{"formula": "Sc2ZrNiCu2Al3", "sg": "Amm2", "case": "neutral Sc-on-Cu antisite, 36-atom cell, from the pure elements", "xc": "DFT-LDA", "remark": "doubtful: it includes the strain energy of another functional's geometry", "formation energy [eV]": 1.9}
{"formula": "MoRu5Ta2W2", "sg": "P2/m", "case": "neutral vacant Ru site (next to 2 Mo, 5 Ru, 2 Ta and 4 W), 30-atom supercell, referenced to the pure elements", "xc": "r²SCAN+SOC", "remark": "doubtful: it includes the strain energy of another functional's geometry", "formation energy [eV]": 2.5}
{"formula": "AlBNP", "sg": "R3m", "case": "neutral interstitial O atom, 64-atom supercell, referenced to the pure elements", "xc": "DFT-LDA", "remark": "doubtful: it includes the strain energy of another functional's geometry", "formation energy [eV]": -2.6}
{"formula": "ordered Sc0.375In0.375Ga0.25N", "sg": "Cm", "case": "neutral vacant In site (site 2 of 3), 48-atom supercell, referenced to the pure elements", "xc": "MACE-MPA-0+D3(BJ) (machine-learned potential)", "formation energy [eV]": 2.1}
{"formula": "Al4Pt2RhRu", "sg": "P4mm", "case": "neutral vacant Al site (next to 8 Pt), 32-atom supercell, referenced to the pure elements", "xc": "MACE-MPA-0 (machine-learned potential)", "formation energy [eV]": 1.3}
{"formula": "Pt5SbSr", "sg": "P-1", "case": "neutral Pt-on-Sb antisite defect, 42-atom supercell, referenced to the pure elements", "xc": "r2SCAN meta-GGA", "formation energy [eV]": 2.2}
{"formula": "Al2C2HfV3", "sg": "P3m1", "case": "neutral vacant C site (next to 3 Hf and 3 V), 32-atom supercell, referenced to the pure elements", "xc": "r2SCAN meta-GGA", "formation energy [eV]": 2.8}
{"formula": "Al5TaTi4", "sg": "P2/m", "case": "neutral Ta-on-Ti antisite defect (next to 8 Al and 4 Ti), 30-atom supercell, referenced to the pure elements", "xc": "r2SCAN meta-GGA", "formation energy [eV]": 0.3}
{"formula": "InY2Zn2", "sg": "P4/mbm", "case": "neutral Zn-on-In antisite defect, 30-atom supercell, referenced to the pure elements", "xc": "r²SCAN+SOC", "remark": "doubtful: it includes the strain energy of another functional's geometry", "formation energy [eV]": 0.9}
{"formula": "As3GaIn5Sb3", "sg": "P3m1", "case": "neutral vacant In site (site 1 of 5), 36-atom supercell, referenced to the pure elements", "xc": "optPBE-vdW", "remark": "doubtful: it includes the strain energy of another functional's geometry", "formation energy [eV]": 0.8}
{"formula": "InNb12Pd3", "sg": "Pmmm", "case": "neutral vacant Nb site (site 1 of 5), 32-atom supercell, referenced to the pure elements", "xc": "PET-OMAD-S (machine-learned potential)", "formation energy [eV]": 2.5}
{"formula": "Al2As3In", "sg": "Cmc21", "case": "neutral vacant As site (next to 3 Al and 1 In), 36-atom supercell, referenced to the pure elements", "xc": "r2SCAN meta-GGA", "formation energy [eV]": 4.1}
{"formula": "HfPbSe4Tl2", "sg": "C2/c", "case": "neutral Pb-on-Tl antisite defect, 32-atom supercell, referenced to the pure elements", "xc": "optB88-vdW", "remark": "doubtful: it includes the strain energy of another functional's geometry", "formation energy [eV]": 1.1}
{"formula": "Tl2Fe3S4", "sg": "C2/m", "case": "neutral Tl vacancy, 36-atom cell, from the pure elements", "xc": "r2SCAN meta-GGA", "remark": "doubtful: the cells may be in different spin or electronic states, so their differences needn't come from the stated change", "formation energy [eV]": -5.2}
{"formula": "CdFRaSb", "sg": "P4/nmm", "case": "neutral vacant Sb site, 32-atom supercell, referenced to the pure elements", "xc": "PET-MAD-S 1.6+D3(BJ) (machine-learned potential)", "formation energy [eV]": 2.2}
{"formula": "Cu5Pt5Y2", "sg": "Pmmm", "case": "neutral Pt-on-Y antisite defect (6-fold site), 24-atom supercell, referenced to the pure elements", "xc": "HSE06 hybrid DFT", "remark": "doubtful: it includes the strain energy of another functional's geometry", "formation energy [eV]": 3.7}
{"formula": "CaGa2Rh3", "sg": "P6/mmm", "case": "neutral vacant Ga site, 36-atom supercell, referenced to the pure elements", "xc": "HSE06 hybrid DFT", "remark": "doubtful: it includes the strain energy of another functional's geometry", "formation energy [eV]": 3.4}
{"formula": "Hf2NbO8Ti", "sg": "Cmm2", "case": "neutral Nb-on-Hf antisite defect (site 1 of 2), 24-atom supercell, referenced to the pure elements", "xc": "PET-OMat-S (machine-learned potential)", "formation energy [eV]": 3.1}
{"formula": "Sb2SeTe2", "sg": "P-1", "case": "neutral Sb self-interstitial, 30-atom supercell, referenced to the pure elements", "xc": "r²SCAN+D3(BJ)", "remark": "doubtful: it includes the strain energy of another functional's geometry", "formation energy [eV]": 1.7}
{"formula": "AlB2N3", "sg": "Pm", "case": "neutral vacant Al site (site 1 of 2), 48-atom supercell, referenced to the pure elements", "xc": "r2SCAN meta-GGA", "remark": "doubtful", "formation energy [eV]": 7.2}
{"formula": "Al2Cu4ScZn", "sg": "P4/mmm", "case": "neutral Cu-on-Sc antisite defect, 32-atom supercell, referenced to the pure elements", "xc": "PET-OMAD-S (machine-learned potential)", "formation energy [eV]": 1.3}
{"formula": "Au3GaMg4", "sg": "P4/mmm", "case": "neutral Au-on-Ga antisite defect, 32-atom supercell, referenced to the pure elements", "xc": "r²SCAN+SOC", "remark": "doubtful: it includes the strain energy of another functional's geometry", "formation energy [eV]": -1.1}
{"formula": "Pt4Si", "sg": "P4/nmm", "case": "neutral H interstitial, 40-atom cell, Si-rich", "xc": "DFT (PBEsol)", "formation energy [eV]": 0.1}
{"formula": "Cd3S4Sn", "sg": "P4/mmm", "case": "neutral vacant Cd site (site 2 of 2), 32-atom supercell, referenced to the pure elements", "xc": "DFT (PBEsol)", "remark": "doubtful", "formation energy [eV]": 1.3}